[PBEsol] CaTiAs2O8 (space group C2/m) (remark: doubtful): orientationally averaged effective hole mass (harmonic average) = 3.085 m₀
[r²SCAN] Co10Au2In3Bi (space group Pmmm): density of states within about 0.4 eV of the Fermi energy = 0.615 states/eV per atom, spin polarisation near the Fermi level = -44.14 %, maximum local spin moment = 2.004 μ_B
[LDA] SrGe2P2 (space group R-3m) (remark: doubtful: it includes the strain energy of another functional's geometry): heat of formation = -0.47 eV/atom
[PBEsol] Ti3TaNb2GeSi2 (space group Cm): density of states within about 0.4 eV of the Fermi energy = 0.777 states/eV per atom, energy relative to the ordered Amm2 structure = -0.120 meV atom⁻¹